DFT results

HfV2MoO6 [R3] by HSE06 (remark: doubtful: it includes the strain energy of another functional's geometry) → energy of formation -2.7 eV/atom
ordered Mg0.25Cd0.25Zn0.5Se [I-42m, #121] by DD-RSH-CAM → calculated band gap 2.9 eV
WYN3 [P2_1/m, #11] by r2SCAN → lowest optical phonon at the zone centre (negative if imaginary) 80.96 cm⁻¹, mean electronic relative permittivity 6.646, long-wavelength refractive index (mean over directions) 2.578
SnGaAlMgAs4 [I-4, #82], under 1 GPa pressure by r2SCAN (remark: without LO-TO splitting) → top optical phonon 341 cm-1
AuGdF6 [R-3, #148] by r2SCAN (remark: doubtful: it relaxed to a cell whose proportions differ from the given one's by over 8%) → bulk modulus 17 GPa
CaMgZn2Al [I-4m2], -1.5% biaxial strain in the (001) plane by SOGGA (remark: doubtful) → energy relative to the unstrained cell 2.727 meV/atom
LiTiRuP [F-43m] by PBEsol → energy of formation -0.7 eV/atom
RbIrS2 [R3m] by PBEsol → long-wavelength refractive index (mean over directions) 3.006